Calculated properties

At the HSE06 level, Zr_Si–F_i in α-quartz silicon dioxide (charge 0, spin 1/2, about C1 symmetry, nucleus: Zr with 4 O at 1.91 to 2.16 Å and 1 F at 2.07 Å, part of the defect, 2.16 Å from the atom with the most spin) (remark: the sign means little, as η is near 1) shows a ⁹¹Zr quadrupole coupling constant CQ of -31.0 MHz and an electric field gradient asymmetry parameter of 0.91.